Calculated properties

We ran AK13 on PbGe2SSe2 in Imm2 and found that its median optical excitation energy is 3.225 eV.
We ran TM on γ-Si3N4 (+3% biaxial strain in the (111) plane) and found that its median optical excitation energy is 9.654 eV, its total energy per atom referenced to zero strain is 35.46 meV per atom and its ⟨σ_∥⟩ (tension positive) is 21.96 GPa.
We ran DFT-LDA on PbFCl-type BiOBr and found that its median optical excitation energy is 5.232 eV and its hole effective mass (harmonic mean over directions) is 1.034 m_e.
When orthorhombic perovskite YScO3 is calculated with r2SCAN meta-GGA, the median optical excitation energy is 8.865 eV.
When Na2CdBr4 in Cmmm (-2.25% uniaxial strain along [001]) is calculated with r2SCAN meta-GGA, the median optical excitation energy is 8.865 eV, the total energy per atom referenced to zero strain is 1.927 meV per atom and the uniaxial stress (tension positive) is -0.802 GPa.
We ran EV93 on BaCaAl4O8 in Pm (-2.25% biaxial strain in the (100) plane, other dimensions held) and found that its median optical excitation energy is 12.11 eV.
We ran r2SCAN+rVV10 on Ga4PAsSb2 in Amm2 (at 1.5 GPa) and found that its median optical excitation energy is 3.855 eV.
We ran DFT (PBEsol) on KNbO3 in Pm-3m (+2% uniaxial strain along [001]) and found that its median optical excitation energy is 4.964 eV, its total energy per atom referenced to zero strain is 5.589 meV per atom and its uniaxial stress (tension positive) is 7.106 GPa.
We ran Hartree-Fock on Mg3SnSi2O8 in C2/m and found that its median optical excitation energy is 17.50 eV.
We ran r2SCAN meta-GGA on ZnLuAlSe4 in I-4 and found that its median optical excitation energy is 5.912 eV.
When InSbSSe2 in P3m1 (-1% uniaxial strain along [11-20]) is calculated with r2SCAN+rVV10, the median optical excitation energy is 3.436 eV.
We ran r2SCAN meta-GGA on 8H-SiC in P63mc (+5.4% shear strain between [11-20] and [1-100]) and found that its median optical excitation energy is 7.971 eV, its total energy per atom referenced to zero strain is 19.41 meV per atom and its σ_shear is 11.14 GPa.
We ran r2SCAN meta-GGA on Al6NP4As in P3m1 (at 4 GPa) and found that its median optical excitation energy is 5.511 eV.
When AgSnTlS3 in Cmcm (+1.6% biaxial strain in the (001) plane, other dimensions held) is calculated with r2SCAN meta-GGA, the median optical excitation energy is 3.629 eV, the total energy per atom referenced to zero strain is 2.512 meV per atom and the ⟨σ_∥⟩ (tension positive) is 1.103 GPa.
We ran r2SCAN meta-GGA on Cs6OS2 in P-3m1 (at 0.5 GPa) and found that its median optical excitation energy is 6.309 eV.
When K2O in Pnma is calculated with LAK, the median optical excitation energy is 7.333 eV.
When YGeTaO6 in P312 (-3% biaxial strain in the (0001) plane) is calculated with mBJ, the median optical excitation energy is 10.93 eV.
We ran DFT (PBEsol) on NiAs-type BaO (-0.8% biaxial strain in the (11-20) plane) and found that its median optical excitation energy is 7.360 eV, its total energy per atom referenced to zero strain is 1.183 meV per atom and its ⟨σ_∥⟩ (tension positive) is -1.062 GPa.
When zircon ScVO4 is calculated with MS-PBEl, the median optical excitation energy is 6.893 eV.
When Ga2Al3P5 in Cm is calculated with r2SCAN meta-GGA, the median optical excitation energy is 5.109 eV.
When PbGe2Si5 in Pmm2 is calculated with r2SCAN meta-GGA, the median optical excitation energy is 3.612 eV.
When LaCuO2 in P63/mmc is calculated with DFT (PBEsol), the median optical excitation energy is 6.209 eV, the G_H is 26.25 GPa, the Hill-averaged Young's modulus is 72.99 GPa, the elastic modulus C11 is 164.9 GPa and the elastic modulus C12 is 72.59 GPa.
We ran mBEEF on SiS2 in P-3m1 (on the lattice of SiSe2) and found that its median optical excitation energy is 6.720 eV.
We ran r2SCAN meta-GGA on Ca3CdO4 in Pmmm and found that its median optical excitation energy is 8.769 eV.